{"formula": "CdHgZn6Te7Se", "sg": "Cm", "xc": "Stillinger-Weber (force field)", "isotropic shear modulus μ (Hill approximation) [GPa]": 20.39, "Hill-averaged Young's modulus [GPa]": 54.18, "highest zone-center phonon frequency of the computed cell [cm⁻¹]": 294.5, "excess enthalpy over a mechanical mixture of Cm CdHgZn₆Te₈ and Cm CdHgZn₆Se₈ [meV per atom]": 10.09, "Poisson's ratio (Hill)": 0.329, "polycrystalline longitudinal sound velocity [km/s]": 3.637}
{"formula": "TiMo3Te8", "sg": "Cm", "xc": "LDA", "near-Fermi-level density of states (DOS, window half-width ≈ 0.4 eV) [states/eV per atom]": 0.473}
{"formula": "In₅Ga₂PSb₆", "sg": "Cm, #8", "case": "neutral gallium vacancy (V_Ga) (site 1 of 2), 42-atom simulation cell", "xc": "r2SCAN", "remark": "doubtful: the moment doesn't fit the electron count, so bands are partly filled on this k-mesh", "total magnetization of the cell [Bohr magnetons]": 0.795, "largest atomic spin magnetic moment [Bohr magnetons]": 0.138}
{"formula": "Pd₄AgSn intermetallic", "sg": "C2/m, #12", "case": "(100) surface plane, 16.8 Å thick", "xc": "PBEsol", "surface energy [J m⁻²]": 1.66}
{"formula": "Fe₂Co₃Ir₇ intermetallic", "sg": "Cmmm, #65", "xc": "HSE06", "total magnetic moment per atom [μ_B/atom]": 1.22}
{"formula": "Y₃NiAl₃ intermetallic", "sg": "P1̄, #2", "xc": "PBEsol", "remark": "doubtful: it relaxed to a cell whose proportions differ from the given one's by over 8%", "near-Fermi-level density of states (DOS, window half-width ≈ 0.4 eV) [states/eV per atom]": 0.860}
{"formula": "PdSeS", "sg": "P3m1, #156", "xc": "LDA", "near-Fermi-level density of states (DOS, window half-width ≈ 0.2 eV) [states/eV per atom]": 0.378, "mean magnitude of the group velocity on the Fermi surface [10⁵ m/s]": 4.802}
{"formula": "In₂PSb", "sg": "C2, #5", "xc": "PET-OMat-S+D3(BJ) (machine-learned potential)", "cell volume per atom [A^3/atom]": 29.9}
{"formula": "Ti2AlSn", "sg": "P4/mmm", "case": "neutral C interstitial, 32-atom cell", "xc": "r2SCAN", "maximum change in position of a host atom [Å]": 0.061}
{"formula": "magnesium lanthanum palladium germanide MgLaPd₂Ge₂", "sg": "P3̄m1, #164", "case": "(101̄0) surface plane, 11.2 Å thick", "xc": "HSE06", "near-Fermi-level density of states (DOS, window half-width ≈ 0.2 eV) [states/eV per atom]": 0.471}
{"formula": "hafnium tantalum tin sulfide HfTaSnS₆", "sg": "P3m1, #156", "case": "substitutional iodine impurity at the sulfur site (I_S) (site 3 of 6), substitution level 1/24", "xc": "r2SCAN", "near-Fermi-level density of states (DOS, window half-width ≈ 0.4 eV) [states/eV per atom]": 0.321}
{"formula": "CrPt₃ intermetallic", "sg": "P6₃/mmc, #194", "xc": "PBEsol", "remark": "without LO-TO splitting", "highest Γ-point phonon frequency [cm⁻¹]": 217}
{"formula": "K2Na2SSe", "sg": "P4mm", "case": "neutral S vacancy, 48-atom cell", "xc": "HSE06", "remark": "doubtful", "calculated widest gap in the density of states around E_F [eV]": 2.089, "calculated energy of the lowest unoccupied state relative to the highest occupied state [eV]": 1.385}
{"formula": "Zr₂SiGeO₈", "sg": "I4̄m2, #119", "xc": "r2SCAN", "isotropic shear modulus μ (Hill approximation) [GPa]": 98.01, "Hill-averaged Young's modulus [GPa]": 255.9, "excess enthalpy over a mechanical mixture of I41/amd ZrSiO₄ and I41/amd ZrGeO₄ [meV per atom]": 6.471, "Poisson's ratio (Hill)": 0.305, "polycrystalline longitudinal sound velocity [km/s]": 8.369, "transverse sound velocity v_t of the polycrystalline aggregate [km/s]": 4.430}
{"formula": "Pt8Cu", "sg": "I4/mmm", "xc": "SevenNet-l3i5 (machine-learned potential)", "formation energy [eV/atom]": -0.04}
{"formula": "yttrium zirconium nitride YZrN₂", "sg": "P4/mmm, #123", "case": "(110) surface plane, 7.0 Å thick", "xc": "PBEsol", "surface energy [J m⁻²]": 1.29}
{"formula": "Ir₃ZnGa₂ intermetallic", "sg": "P4/mmm, #123", "case": "substitutional magnesium impurity at the zinc site (Mg_Zn), substitution level 1/4", "xc": "PBEsol", "energy of substitution [eV]": -0.47}
{"formula": "ScAuAgGa", "sg": "F-43m", "xc": "r2SCAN+SOC", "remark": "doubtful: it includes the strain energy of another functional's geometry", "formation energy [eV/atom]": -0.51}
{"formula": "Fe₂Co₂PtNi₃ intermetallic", "sg": "Pmm2, #25", "case": "neutral platinum vacancy (V_Pt), relative to the pure elements, supercell of 32 atoms", "xc": "PBEsol", "E_f [eV]": 2.28}
{"formula": "Ti₈C₄O₃", "sg": "C2/m, #12", "case": "substitutional sulfur impurity at the carbon site (S_C) (site 3 of 3), substitution level 1/8", "xc": "r2SCAN+SOC", "remark": "doubtful: it includes the strain energy of another functional's geometry", "energy of substitution [eV]": 0.41}
{"formula": "TiSn₃S₇Se", "sg": "R3m, #160", "case": "substitutional arsenic impurity at the sulfur site (As_S) (site 3 of 3), substitution level 1/14", "xc": "r2SCAN", "energy of substitution [eV]": 1.72}
{"formula": "Al₂SiSe", "sg": "I4̄2d, #122", "case": "(110) surface plane, 4.0 Å thick", "xc": "r2SCAN", "E_vac − E_VBM [eV]": 5.43}
{"formula": "tantalum niobium carbide Ta₄Nb₂C₅", "sg": "C2/m, #12", "xc": "HSE06", "remark": "doubtful: it includes the strain energy of another functional's geometry", "formation energy [eV/atom]": -0.78}
{"formula": "calcium platinum copper arsenide Ca₂Pt₃CuAs₄", "sg": "C222, #21", "case": "substitutional silicon impurity at the arsenic site (Si_As) (site 2 of 3), substitution level 1/12", "xc": "HSE06", "energy of substitution [eV]": -0.41}